When oxygen-site nitrogen (N_O) (site 2 of 3) in NaGeSbO5 (space group C2/c, no. 15) (1 of 20 replaced) is calculated with HSE06, the lattice constant a is 6.786 angstrom, the b lattice parameter is 8.931 angstrom, the c-axis lattice parameter is 7.281 angstrom, the mean separation between the doped site and its nearest neighbour (NN) is 1.828 angstrom and the ΔV/V (per-atom volumes) is 0.647 %.

When the (010) surface of GaTaO4 (space group Pna21) (13.9 Å film) is calculated with PBEsol, the electron affinity (EA) is 4.84 eV.

We ran PBEsol on scandium-site calcium (Ca_Sc) (site 2 of 2) in InScN2 (space group P3m1, no. 156) (1 of 8 replaced) and found that its total spin magnetic moment of the cell is 0.944 Bohr magnetons and its largest on-site spin moment is 0.148 Bohr magnetons.

We ran PBEsol on Bi substituting for Ge in BeAg2GeS4 (space group I-4) (1 in 4) (remark: doubtful: the moment doesn't fit the electron count, so bands are partly filled on this k-mesh) and found that its total spin magnetic moment of the cell is 0.781 Bohr magnetons and its largest on-site spin moment is 0.087 Bohr magnetons.

When the (001) surface of PdSrP (space group P213, no. 198) (thickness t = 6.4 Å) is calculated with r2SCAN, the E_surf is 1.00 J m⁻².

When the (100) surface of Sn2Ag2Ba (space group I4/mmm, no. 139) (thickness t = 4.8 Å) is calculated with HSE06 (remark: doubtful: it includes the strain energy of another functional's geometry), the E_surf is 0.70 J m⁻².

We ran MS1 on Si27PC4 (space group P1, no. 1) (well-separated dopants) (remark: doubtful: the cells may differ in a second way, such as a distortion that only some of them made, so their differences needn't come from the stated change) and found that its average DOS within approximately ±0.4 eV of the Fermi level is 0.042 states/eV per atom.

When the (110) surface of PdNaKSe2 (space group Cmc21, no. 36) (thickness t = 10.7 Å) is calculated with PBEsol, the E_surf is 0.83 J m⁻².

When calcium-site scandium (Sc_Ca) in GaCaSrSi (space group Amm2, no. 38) (1 of 7 replaced) is calculated with HSE06, the energy of substitution is 0.13 eV.

When a neutral antimony vacancy (V_Sb) (site 2 of 3) in In4PSb3 (space group R3m, no. 160) (supercell size: 32 atoms, reference: pure elements) is calculated with r2SCAN+SOC (remark: doubtful: it includes the strain energy of another functional's geometry), the defect formation enthalpy ΔHf is 2.42 eV.

When a neutral Ni-on-Al antisite in Y3PdNiCuAl3 (space group P3) (27-atom cell) is calculated with vdW-DF-C09, the average DOS within approximately ±0.4 eV of the Fermi level is 0.719 states/eV per atom.

We ran PBEsol+D3(BJ) on a neutral sulfur vacancy (V_S) (site 3 of 3) in Zn6S5Se (space group C2, no. 5) (supercell size: 36 atoms, reference: pure elements) (remark: doubtful: it includes the strain energy of another functional's geometry) and found that its defect formation enthalpy ΔHf is 4.23 eV.